At the DFT-PBEsol level, HgPbTe2 in R-3m shows a cell volume per atom of 30.1 Å³/atom.
At the DFT (LDA) level, ZnScInO4 in R3m (uniaxial [11-20] strain of +2%) shows a calculated bandgap energy of 1.84 eV.
According to DFT (LDA), β-PdBi2 (+1.2% biaxial strain parallel to (001)) has a lowest optical phonon frequency at Γ (imaginary shown as negative) of 46.76 cm-1.
At the DFT (LDA) level, Al3Ni5 in Cmmm shows a cell volume per atom of 10.9 Å³/atom.